Computed values

We ran BLYP on a (110)-oriented Au₅Ag₂ surface (space group C2/c) (d_slab = 9.3 Å) (remark: doubtful: it includes the strain energy of another functional's geometry) and found that its surface energy γ is 0.69 J/m2.